{"formula": "Cu5Zn4Sn", "sg": "P4/mmm", "xc": "PET-OMAD-S (machine-learned potential)", "volume [Å^3/atom]": 13.4}